Relaxed structures from a DFT study of a Ge dangling bond (backed by two Ge and one O) near the interface of Al2O3 on Ge(001)

They can include metastable forms and reference structures, such as a clean host or a free molecule. Learned potentials proposed many of the starting structures, and made any amorphous part.

A reaction's end (Al52Ge96H4O90), relaxed in r2SCAN:
242
Lattice="11.3521 0 0 0 11.3521 0 0.9681 0.4424 29.8057" pbc="T T T"
O 8.521 8.75 0.082
Ge 5.017 10.575 0.42
Ge 2.06 1.959 0.523
Ge 4.396 4.233 0.482
Ge 7.478 1.426 0.685
Ge 10.594 4.883 0.732
Ge 1.075 6.544 0.812
Ge 7.46 7.447 0.83
Ge 9.878 9.711 0.875
Ge 3.356 0.323 1.893
Ge 5.976 2.939 1.917
Ge 0.298 3.039 1.918
Ge 3.078 5.744 1.956
Ge 5.83 8.803 1.975
Ge 8.849 5.859 2.102
Ge 0.24 8.476 2.074
Ge 8.774 0.07 2.188
Ge 1.756 10.127 3.22
Ge 4.467 7.261 3.334
Ge 10.284 1.56 3.388
Ge 7.34 4.415 3.37
Ge 4.638 1.6 3.502
Ge 1.76 4.311 3.466
Ge 7.335 10.007 3.539
Ge 10.189 7.236 3.624
Ge 0.364 0.142 4.778
Ge 8.801 2.982 4.784
Ge 5.935 5.86 4.781
Ge 3.084 8.69 4.764
Ge 5.984 0.136 4.911
Ge 3.163 2.95 4.906
Ge 0.317 5.752 4.873
Ge 8.771 8.653 4.974
Ge 1.699 7.25 6.241
Ge 4.519 10.059 6.245
Ge 1.734 1.526 6.289
Ge 7.418 1.57 6.276
Ge 4.561 4.433 6.257
Ge 10.217 4.366 6.257
Ge 7.344 7.206 6.306
Ge 10.253 10.113 6.253
Ge 8.841 0.162 7.693
Ge 0.281 2.957 7.674
Ge 5.978 2.997 7.67
Ge 3.131 5.84 7.666
Ge 8.806 5.788 7.678
Ge 0.276 8.652 7.67
Ge 5.936 8.66 7.682
Ge 3.142 11.46 7.697
Ge 4.563 1.553 9.1
Ge 10.24 1.567 9.127
Ge 1.704 4.401 9.085
Ge 7.409 4.38 9.101
Ge 4.534 7.246 9.098
Ge 10.207 7.225 9.109
Ge 1.702 10.057 9.084
Ge 7.386 10.079 9.09
Ge 6.008 0.167 10.538
Ge 3.092 2.94 10.506
Ge 8.805 2.967 10.536
Ge 5.987 5.828 10.461
Ge 11.648 5.816 10.535
Ge 3.098 8.645 10.497
Ge 8.783 8.65 10.527
Ge 11.673 11.493 10.498
Ge 4.561 4.396 11.815
Ge 10.252 4.35 11.948
Ge 4.51 10.082 11.868
Ge 10.227 10.115 11.882
Ge 1.687 1.524 12
Ge 7.436 1.564 12.014
Ge 7.348 7.215 11.951
Ge 1.697 7.273 11.969
Ge 3.174 5.78 13.25
Ge 5.932 3.045 13.304
Ge 8.826 5.783 13.321
Ge 5.868 8.672 13.299
Ge 11.622 8.768 13.348
Ge 3.14 11.434 13.389
Ge 8.95 11.515 13.414
Ge 11.553 2.866 13.454
Ge 1.802 4.315 14.634
Ge 7.354 10.092 14.6
Ge 4.65 1.494 14.723
Ge 4.47 7.211 14.75
Ge 10.191 7.308 14.682
Ge 7.448 4.327 14.771
Ge 1.638 10.158 14.914
Ge 10.123 1.631 15.149
Ge 11.763 5.881 15.827
Ge 6.45 0.495 15.978
Ge 6.257 6.062 15.983
Ge 8.556 8.579 16.026
Ge 3.108 2.794 16.098
Ge 2.772 8.362 16.15
Ge 7.926 2.48 16.373
Ge 0.565 0.442 16.565
O 7.465 7.24 16.671
O 1.491 7.06 16.824
H 11.039 5.189 16.995
O 1.768 1.911 17.084
O 6.373 3.138 17.374
O 9.101 9.502 17.378
H 5.943 11.523 17.372
O 3.58 9.127 17.463
O 3.582 3.55 17.642
O 5.772 5.85 17.714
O 8.701 2.324 18.056
O 11.712 10.997 18.082
O 6.474 9.153 18.192
Al 5.245 4.225 18.392
Al 6.597 7.347 18.541
Al 1.839 3.144 18.568
Al 0.991 6.756 18.588
Al 4.78 9.175 18.685
O 1.685 5.085 18.808
Al 7.046 2.41 18.979
O 11.408 3.055 18.977
Al 8.346 9.369 18.985
O 5.772 1.276 19.219
O 1.272 8.323 19.192
O 10.749 6.205 19.329
O 8.137 7.573 19.387
Al 11.697 9.777 19.382
Al 9.864 2.215 19.533
O 5.056 7.676 19.572
O 6.606 3.954 19.727
O 4.362 4.772 19.825
O 10.061 9.161 19.832
O 4.452 10.392 19.924
Al 11.196 4.575 20.031
O 7.701 10.652 20.045
O 2.49 3.004 20.221
Al 6.018 11.29 20.218
O 8.103 1.884 20.347
Al 2.706 4.92 20.332
Al 9.782 7.432 20.326
O 10.258 0.69 20.551
O 9.764 3.735 20.68
O 1.354 10.695 20.695
Al 5.62 4.421 21.134
O 2.954 6.569 21.084
Al 3.092 10.472 21.087
O 1.057 4.961 21.283
Al 4.524 7.493 21.264
Al 8.54 11.659 21.349
Al 8.404 3.115 21.607
Al 11.613 0.437 21.652
O 5.65 6.12 21.698
O 11.165 7.376 21.72
O 8.773 6.968 21.814
Al 2.719 2.385 21.87
Al 1.394 6.61 21.927
O 3.444 0.648 22.017
O 3.509 8.986 22.002
O 6.261 11.52 21.993
O 4.565 3.292 22.061
O 6.241 8.508 22.11
O 0.96 1.892 22.322
O 7.258 4.206 22.341
Al 7.07 6.973 22.282
O 8.812 1.665 22.575
O 8.496 10.332 22.677
Al 4.903 0.598 23.064
Al 10.034 7.097 23.054
Al 6.757 9.863 23.113
O 11.263 10.883 23.155
O 2.572 3.247 23.495
O 1.717 6.7 23.59
Al 4.293 3.456 23.811
Al 3.848 9.061 23.759
O 5.106 10.372 23.869
Al 0.893 2.687 24.05
O 7.392 6.434 23.953
Al 9.752 10.243 23.976
Al 7.11 4.577 24.102
O 10.38 5.778 24.23
O 9.997 8.448 24.18
O 4.825 1.825 24.317
Al 8.86 1.827 24.287
O 10.289 2.887 24.433
O 4.436 7.593 24.385
O 5.303 4.767 24.525
O 7.37 2.753 24.581
O 2.581 10.008 24.639
Al 1.041 10.905 24.558
Al 12.128 5.916 24.725
O 7.136 9.113 24.84
O 9.02 11.561 25.002
O 1.313 1.226 25.053
O 0.871 4.231 25.185
Al 9.932 4.395 25.396
Al 4.901 6.336 25.437
Al 7.644 7.46 25.374
O 11.212 10.06 25.587
O 8.154 4.708 25.678
Al 10.718 8.248 25.943
Al 5.169 1.465 26.059
O 12.016 6.97 26.145
O 6.573 11.726 26.188
Al 7.299 3.237 26.338
Al 6.418 9.967 26.276
O 9.046 7.63 26.414
Al 3.24 10.135 26.365
O 3.718 0.568 26.458
O 6.34 6.877 26.471
O 2.763 3.085 26.658
O 3.77 5.869 26.717
Al 8.389 11.672 26.743
Al 2.119 1.43 26.757
O 5.648 2.978 26.825
O 8.502 2.141 26.934
Al 0.911 3.829 26.962
O 2.754 8.497 26.966
O 4.875 9.591 26.961
O 10.449 4.047 27.053
O 1.691 10.962 27.23
Al 2.144 6.822 27.272
O 7.912 9.953 27.331
Al 11.262 10.565 27.44
O 11.935 2.157 27.493
Al 3.47 4.336 27.61
O 9.98 11.735 27.584
O 10.713 8.898 27.661
Al 10.138 2.268 27.773
O 1.778 5.076 27.87
Al 8.981 8.658 27.95
Al 6.396 6.817 28.279
Al 3.883 8.607 28.434
O 6.241 5.18 28.875
O 8.003 7.449 28.903
H 5.543 10.534 28.872
O 2.611 1.353 28.995
O 2.552 7.315 28.975
Al 2.135 11.032 28.998
O 5.252 7.784 29.073
H 10.976 5.053 29.166
O 11.77 10.789 29.308
O 9.618 2.595 29.442
O 3.957 3.767 29.368
O 3.297 9.911 29.459
O 7.32 0.747 29.666

A reaction's end (Al52Ge96H4O90), relaxed in r2SCAN:
242
Lattice="11.3521 0 0 0 11.3521 0 0.9681 0.4424 29.8057" pbc="T T T"
O 8.519 8.75 0.084
Ge 5.014 10.576 0.412
Ge 2.059 1.958 0.518
Ge 4.397 4.232 0.481
Ge 7.477 1.426 0.683
Ge 10.589 4.882 0.722
Ge 1.073 6.542 0.809
Ge 7.457 7.447 0.83
Ge 9.877 9.71 0.874
Ge 3.352 0.321 1.887
Ge 5.974 2.937 1.914
Ge 0.291 3.035 1.906
Ge 3.076 5.742 1.952
Ge 5.824 8.803 1.967
Ge 8.846 5.856 2.096
Ge 0.238 8.473 2.07
Ge 8.77 0.067 2.185
Ge 1.753 10.125 3.214
Ge 4.464 7.26 3.328
Ge 10.279 1.558 3.382
Ge 7.336 4.413 3.365
Ge 4.633 1.598 3.495
Ge 1.754 4.305 3.452
Ge 7.328 10.003 3.531
Ge 10.184 7.232 3.617
Ge 0.359 0.137 4.771
Ge 8.796 2.979 4.778
Ge 5.932 5.859 4.775
Ge 3.079 8.687 4.758
Ge 5.978 0.132 4.901
Ge 3.155 2.947 4.895
Ge 0.311 5.743 4.857
Ge 8.764 8.65 4.964
Ge 4.55 4.431 6.244
Ge 10.213 4.365 6.248
Ge 1.693 7.239 6.224
Ge 4.516 10.057 6.238
Ge 10.247 10.106 6.244
Ge 1.729 1.523 6.28
Ge 7.409 1.566 6.265
Ge 7.341 7.205 6.301
Ge 8.831 0.155 7.68
Ge 0.274 2.954 7.663
Ge 5.963 2.994 7.654
Ge 3.127 5.838 7.657
Ge 8.805 5.787 7.67
Ge 0.268 8.633 7.652
Ge 5.929 8.656 7.676
Ge 3.137 11.46 7.687
Ge 4.555 1.555 9.096
Ge 10.228 1.563 9.107
Ge 1.698 4.398 9.074
Ge 7.389 4.383 9.076
Ge 4.527 7.244 9.093
Ge 10.206 7.218 9.112
Ge 1.702 10.033 9.052
Ge 7.38 10.073 9.083
Ge 11.649 11.447 10.448
Ge 6.001 0.165 10.529
Ge 3.083 2.948 10.504
Ge 8.774 2.96 10.5
Ge 5.979 5.826 10.454
Ge 11.661 5.812 10.539
Ge 3.092 8.643 10.491
Ge 8.774 8.643 10.524
Ge 4.556 4.4 11.823
Ge 1.686 1.452 11.935
Ge 10.198 4.362 11.91
Ge 4.508 10.083 11.863
Ge 10.223 10.101 11.879
Ge 7.424 1.569 12.002
Ge 7.343 7.209 11.95
Ge 1.696 7.286 11.981
Ge 11.342 2.646 13.301
Ge 5.93 3.047 13.304
Ge 8.831 5.806 13.336
Ge 3.241 5.859 13.255
Ge 5.896 8.703 13.294
Ge 11.599 8.752 13.363
Ge 3.13 11.419 13.393
Ge 8.953 11.53 13.396
H 1.339 3.608 13.724
Ge 7.386 10.095 14.614
Ge 4.642 1.494 14.709
Ge 10.264 7.238 14.725
Ge 7.445 4.338 14.764
Ge 4.502 7.284 14.774
Ge 1.93 4.609 14.876
Ge 1.641 10.131 14.916
Ge 10.106 1.611 15.223
Ge 6.44 0.488 15.974
Ge 6.268 6.082 15.985
Ge 8.611 8.554 16.007
Ge 3.135 2.811 16.111
Ge 11.506 5.71 16.193
Ge 2.741 8.34 16.19
Ge 7.874 2.502 16.394
Ge 0.605 0.428 16.569
O 7.479 7.251 16.668
O 1.523 7.059 16.845
O 1.778 1.929 17.073
O 6.364 3.146 17.385
O 9.108 9.502 17.366
H 5.927 11.531 17.37
O 3.578 9.153 17.463
O 3.601 3.544 17.666
O 5.782 5.859 17.716
O 8.692 2.326 18.058
O 11.74 10.995 18.088
O 6.473 9.162 18.195
Al 5.247 4.242 18.409
Al 6.603 7.361 18.545
Al 1.841 3.153 18.582
Al 0.993 6.755 18.586
Al 4.777 9.18 18.686
O 1.69 5.079 18.838
Al 7.044 2.41 18.996
O 11.415 3.046 18.992
Al 8.359 9.374 18.977
O 5.781 1.266 19.217
O 1.279 8.316 19.221
O 10.757 6.211 19.363
O 8.142 7.583 19.391
Al 11.71 9.773 19.391
Al 9.868 2.221 19.54
O 5.058 7.68 19.575
O 6.604 3.955 19.734
O 4.366 4.783 19.841
O 10.068 9.167 19.831
O 4.454 10.393 19.931
Al 11.207 4.579 20.039
O 7.712 10.653 20.046
O 2.497 3.003 20.234
Al 6.025 11.281 20.22
Al 9.79 7.44 20.335
O 8.107 1.888 20.356
Al 2.71 4.921 20.358
O 10.26 0.693 20.555
O 9.77 3.736 20.687
O 1.359 10.7 20.703
Al 5.626 4.426 21.146
O 2.962 6.57 21.105
Al 3.096 10.475 21.093
O 1.059 4.963 21.306
Al 4.528 7.495 21.267
Al 8.546 11.66 21.353
Al 8.415 3.117 21.618
Al 11.614 0.439 21.657
O 5.659 6.125 21.704
O 11.171 7.394 21.738
O 8.777 6.975 21.822
Al 2.721 2.383 21.88
Al 1.396 6.619 21.937
O 3.449 0.65 22.025
O 3.513 8.99 22.008
O 6.265 11.519 21.995
O 4.572 3.295 22.07
O 6.245 8.513 22.115
O 0.962 1.892 22.331
O 7.265 4.206 22.348
Al 7.076 6.98 22.288
O 8.818 1.665 22.582
O 8.5 10.334 22.683
Al 4.909 0.6 23.068
Al 10.037 7.102 23.063
Al 6.76 9.867 23.117
O 11.264 10.885 23.16
O 2.576 3.245 23.504
O 1.72 6.708 23.602
Al 4.298 3.457 23.818
Al 3.852 9.064 23.762
O 5.111 10.376 23.876
O 7.396 6.436 23.959
Al 9.754 10.245 23.981
Al 0.896 2.689 24.056
Al 7.114 4.58 24.107
O 10.381 5.781 24.238
O 9.995 8.451 24.191
O 4.83 1.826 24.322
Al 8.863 1.828 24.294
O 10.291 2.889 24.442
O 4.441 7.598 24.391
O 5.307 4.769 24.53
O 7.373 2.755 24.588
O 2.584 10.011 24.642
Al 1.043 10.907 24.561
Al 12.13 5.918 24.73
O 7.14 9.116 24.845
O 9.021 11.563 25.01
O 1.314 1.227 25.06
O 0.873 4.233 25.19
Al 9.934 4.398 25.402
Al 4.905 6.338 25.439
Al 7.648 7.463 25.379
O 11.216 10.062 25.592
O 8.155 4.71 25.685
Al 10.72 8.25 25.949
Al 5.17 1.467 26.064
O 12.017 6.97 26.153
O 6.574 11.728 26.195
Al 7.3 3.239 26.344
Al 6.419 9.969 26.279
O 9.048 7.63 26.422
Al 3.243 10.135 26.366
O 3.721 0.568 26.462
O 6.342 6.88 26.475
O 2.766 3.084 26.659
O 3.773 5.87 26.719
Al 8.389 11.674 26.749
Al 2.122 1.43 26.763
O 5.647 2.981 26.83
O 8.502 2.144 26.943
Al 0.915 3.83 26.965
O 2.758 8.498 26.968
O 4.878 9.592 26.968
O 10.453 4.049 27.059
O 1.694 10.96 27.233
Al 2.148 6.822 27.273
O 7.912 9.955 27.337
Al 11.263 10.567 27.441
O 11.938 2.158 27.5
Al 3.477 4.335 27.608
O 9.982 11.738 27.59
O 10.714 8.901 27.667
Al 10.141 2.271 27.777
O 1.785 5.075 27.874
Al 8.982 8.66 27.953
Al 6.397 6.818 28.28
Al 3.886 8.607 28.436
O 6.243 5.18 28.875
O 8.003 7.449 28.905
H 5.541 10.539 28.861
O 2.617 1.35 28.989
O 2.553 7.317 28.976
Al 2.137 11.029 29
O 5.252 7.783 29.078
H 10.971 5.057 29.155
O 11.772 10.792 29.312
O 9.621 2.598 29.447
O 3.96 3.764 29.367
O 3.299 9.91 29.465
O 7.318 0.749 29.662

A reaction's end (Al52Ge96H4O90), relaxed in HSE06:
242
Lattice="11.3521 0 0 0 11.3521 0 0.9681 0.4424 29.8057" pbc="T T T"
O 8.532 8.745 0.082
Ge 5.008 10.564 0.445
Ge 2.056 1.962 0.531
Ge 4.385 4.237 0.486
Ge 7.465 1.428 0.679
Ge 10.599 4.885 0.747
Ge 1.076 6.554 0.812
Ge 7.467 7.455 0.821
Ge 9.877 9.713 0.865
Ge 3.347 0.322 1.903
Ge 5.97 2.943 1.918
Ge 0.308 3.046 1.937
Ge 3.077 5.75 1.961
Ge 5.842 8.802 1.99
Ge 8.846 5.864 2.104
Ge 0.239 8.484 2.075
Ge 8.778 0.078 2.179
Ge 1.754 10.13 3.226
Ge 4.471 7.262 3.34
Ge 10.286 1.563 3.392
Ge 7.337 4.417 3.37
Ge 4.636 1.604 3.506
Ge 1.765 4.322 3.476
Ge 7.344 10.016 3.543
Ge 10.188 7.241 3.625
Ge 0.363 0.143 4.784
Ge 8.801 2.985 4.784
Ge 5.936 5.861 4.786
Ge 3.085 8.693 4.768
Ge 5.986 0.141 4.913
Ge 3.166 2.956 4.913
Ge 0.316 5.759 4.877
Ge 8.774 8.66 4.978
Ge 1.701 7.255 6.245
Ge 4.522 10.062 6.247
Ge 1.735 1.53 6.293
Ge 7.42 1.575 6.279
Ge 4.564 4.437 6.265
Ge 10.217 4.37 6.259
Ge 7.346 7.211 6.309
Ge 10.256 10.116 6.261
Ge 8.842 0.165 7.698
Ge 0.281 2.962 7.677
Ge 5.979 3 7.677
Ge 3.131 5.843 7.672
Ge 8.807 5.792 7.681
Ge 0.278 8.655 7.677
Ge 5.937 8.664 7.686
Ge 3.145 11.464 7.7
Ge 4.565 1.556 9.106
Ge 10.24 1.572 9.131
Ge 1.705 4.404 9.091
Ge 7.411 4.384 9.106
Ge 4.535 7.25 9.102
Ge 10.209 7.227 9.114
Ge 1.705 10.061 9.088
Ge 7.387 10.081 9.095
Ge 6.011 0.17 10.544
Ge 3.092 2.942 10.512
Ge 8.805 2.97 10.542
Ge 5.989 5.832 10.465
Ge 11.649 5.818 10.542
Ge 3.097 8.647 10.503
Ge 8.784 8.651 10.533
Ge 11.676 11.498 10.5
Ge 4.562 4.399 11.818
Ge 4.512 10.084 11.873
Ge 10.231 10.119 11.883
Ge 1.687 1.527 12.006
Ge 7.438 1.567 12.022
Ge 10.254 4.351 11.955
Ge 7.349 7.216 11.959
Ge 1.696 7.276 11.977
Ge 5.933 3.049 13.309
Ge 3.173 5.779 13.254
Ge 8.828 5.782 13.329
Ge 5.867 8.671 13.305
Ge 11.623 8.774 13.356
Ge 3.142 11.437 13.391
Ge 8.956 11.519 13.417
Ge 11.551 2.865 13.461
Ge 1.798 4.316 14.64
Ge 7.357 10.097 14.597
Ge 4.646 1.503 14.724
Ge 10.187 7.316 14.688
Ge 7.448 4.329 14.78
Ge 4.471 7.208 14.754
Ge 1.649 10.158 14.919
Ge 10.125 1.626 15.156
Ge 11.769 5.896 15.833
Ge 6.452 0.504 15.971
Ge 6.258 6.064 15.996
Ge 8.548 8.582 16.034
Ge 3.1 2.794 16.107
Ge 2.779 8.36 16.159
Ge 7.926 2.484 16.378
Ge 0.574 0.439 16.564
O 7.454 7.252 16.669
O 1.504 7.064 16.821
H 11.047 5.217 17.012
O 1.764 1.909 17.082
O 6.374 3.14 17.379
O 9.093 9.499 17.382
H 5.947 11.511 17.359
O 3.596 9.117 17.465
O 3.576 3.544 17.645
O 5.784 5.847 17.722
O 8.703 2.333 18.052
O 11.714 10.986 18.072
O 6.478 9.154 18.209
Al 5.25 4.221 18.399
Al 6.6 7.351 18.549
Al 1.84 3.145 18.573
Al 0.988 6.751 18.586
Al 4.785 9.173 18.692
O 1.685 5.085 18.804
Al 7.046 2.401 18.974
O 11.409 3.057 18.978
Al 8.354 9.363 18.991
O 5.794 1.248 19.205
O 1.262 8.318 19.183
O 10.749 6.199 19.327
O 8.142 7.569 19.388
Al 11.698 9.774 19.375
Al 9.863 2.22 19.535
O 5.06 7.674 19.576
O 6.594 3.934 19.735
O 4.362 4.772 19.826
O 10.066 9.154 19.831
O 4.457 10.387 19.929
Al 11.197 4.573 20.027
O 7.715 10.645 20.053
O 2.489 3.006 20.224
Al 6.031 11.276 20.217
O 8.112 1.879 20.339
Al 2.705 4.92 20.328
Al 9.787 7.428 20.327
O 10.268 0.696 20.553
O 9.762 3.734 20.673
O 1.36 10.689 20.691
Al 5.616 4.42 21.136
O 2.95 6.568 21.082
Al 3.098 10.469 21.089
O 1.058 4.958 21.274
Al 4.522 7.488 21.263
Al 8.552 11.659 21.346
Al 11.624 0.433 21.649
Al 8.399 3.115 21.597
O 5.649 6.119 21.696
O 11.16 7.362 21.716
O 8.771 6.971 21.817
Al 2.725 2.384 21.872
Al 1.389 6.601 21.921
O 3.449 0.646 22.012
O 3.514 8.983 22.005
O 6.259 11.507 21.991
O 4.562 3.293 22.061
O 6.242 8.501 22.114
O 0.972 1.885 22.323
O 7.258 4.21 22.331
Al 7.069 6.969 22.283
O 8.81 1.669 22.565
O 8.5 10.333 22.674
Al 4.904 0.588 23.059
Al 10.034 7.093 23.053
Al 6.76 9.861 23.105
O 11.276 10.88 23.152
O 2.577 3.239 23.497
O 1.702 6.689 23.582
Al 4.298 3.447 23.809
Al 3.856 9.057 23.762
O 5.111 10.368 23.866
Al 0.898 2.683 24.047
O 7.388 6.429 23.951
Al 9.761 10.241 23.962
Al 7.107 4.575 24.092
O 10.377 5.777 24.23
O 10.003 8.448 24.172
O 4.827 1.816 24.309
Al 8.867 1.827 24.278
O 10.296 2.884 24.418
O 4.426 7.586 24.393
O 5.3 4.761 24.524
O 7.372 2.752 24.552
O 2.589 10.012 24.639
Al 1.047 10.904 24.56
Al 12.12 5.916 24.724
O 7.132 9.106 24.833
O 9.031 11.557 24.982
O 1.316 1.225 25.05
O 0.868 4.23 25.178
Al 9.932 4.384 25.383
Al 4.895 6.328 25.44
Al 7.633 7.456 25.37
O 11.217 10.056 25.58
O 8.154 4.695 25.66
Al 10.712 8.249 25.933
Al 5.175 1.456 26.051
O 12.016 6.979 26.136
O 6.579 11.718 26.167
Al 7.306 3.22 26.306
Al 6.414 9.965 26.263
O 9.038 7.629 26.403
Al 3.241 10.143 26.364
O 3.715 0.578 26.462
O 6.334 6.872 26.471
O 2.751 3.093 26.677
O 3.761 5.87 26.723
Al 8.396 11.661 26.712
Al 2.113 1.436 26.752
O 5.671 2.955 26.812
O 8.518 2.129 26.881
Al 0.9 3.83 26.954
O 10.443 4.044 27.041
O 2.753 8.506 26.968
O 4.873 9.601 26.952
O 1.687 10.969 27.222
Al 2.137 6.835 27.268
O 7.909 9.953 27.315
Al 11.258 10.562 27.429
O 11.926 2.158 27.481
Al 3.432 4.354 27.627
O 10.698 8.899 27.646
O 9.977 11.729 27.571
Al 10.131 2.262 27.754
O 1.755 5.09 27.863
Al 8.971 8.657 27.931
Al 6.386 6.823 28.279
Al 3.875 8.614 28.431
O 6.234 5.197 28.894
O 7.994 7.464 28.902
H 5.539 10.509 28.9
O 2.582 1.36 29.015
O 2.543 7.32 28.974
Al 2.127 11.038 28.988
O 5.242 7.792 29.064
H 10.984 5.037 29.183
O 11.766 10.776 29.295
O 9.58 2.588 29.411
O 3.942 3.775 29.378
O 3.289 9.921 29.449
O 7.293 0.747 29.702
